When the gas-phase dissociative ionization e⁻ + SbH2(NEtMe) → SbH(NEtMe) + H⁺ + 2 e⁻ is calculated with PBE0-D3(BJ)//ωB97X-D3(BJ) (remark: not checked against measurements), the thermochemical reaction threshold ΔE(0 K) is 16.17 eV.

We ran r2SCAN-D4//ωB97X-D3(BJ) on the dissociative (e,2e) ionization of gas-phase Al(OSiH₃) to Al⁺ and neutral SiH₃O (remark: not checked against measurements) and found that its thermochemical reaction threshold ΔE(0 K) is 11.85 eV.

We ran ωB97M-V//ωB97X-D3(BJ) on the gas-phase dissociative electron attachment e⁻ + SiF3(OMe) → SiF2(OMe)⁻ + F (remark: not checked against measurements) and found that its thermochemical reaction threshold ΔE(0 K) is 4.87 eV.

We ran r2SCAN-D4//ωB97X-D3(BJ) on the gas-phase dissociative electron attachment e⁻ + Si(nBu)F3 → SiF3⁻ + nBu (remark: not checked against measurements) and found that its thermochemical reaction threshold ΔE(0 K) is 1.72 eV.